DFT results

Compound & Space group & Case & Theory & Remark & Result \\
\hline
Ca2InO3F & P4/nmm & - & vdW-DF3-opt1 & - & volume 14.4 Å3/atom \\
Cd$_5$OS$_4$ & I$\bar{4}$m2, #119 & - & SevenNet-l3i5 (machine-learned potential) & - & enthalpy of formation -0.69 eV/atom \\
In$_2$SnPb & I$\bar{4}$m2, #119 & uniaxially strained by -2% along [010] & PET-OMAD-S (machine-learned potential) & doubtful: it relaxed to a cell whose proportions differ from the given one's by over 8% & volume 27.0 Å3/atom \\
Hf$_2$Zr$_2$As & P$\bar{3}$m1, #164 & - & SevenNet-l3i5 (machine-learned potential) & - & bulk modulus 107 GPa \\